Calculated properties

[DFT (r2SCAN)] Sr2BiTaO6 (space group P4/mmm): formation energy = -2.54 eV/atom
[DFT (PBE)] Ge2N2O (space group Cmc21) (remark: doubtful): formation energy = -0.54 eV/atom
[SCAN] NbTaLi2O6 (space group C2) (remark: doubtful: it includes the strain energy of another functional's geometry): formation energy = -2.78 eV/atom
[PET-OMat-S (machine-learned potential)] HgIr3N (space group Pm-3m): formation energy = 0.72 eV/atom
[DFT (PBEsol)] ZnMg3S4 (space group R-3m): formation energy = -1.25 eV/atom
[PET-MAD-S 1.6 (machine-learned potential)] CsAgF2 (space group R-3m): formation energy = -1.94 eV/atom
[SevenNet-l3i5 (machine-learned potential)] AlB4N4Sb (space group Cm) (remark: doubtful: it includes the strain energy of another functional's geometry): formation energy = -0.51 eV/atom
[DFT (r2SCAN)] Cu2ThGe2 (space group P4/nmm): formation energy = -0.52 eV/atom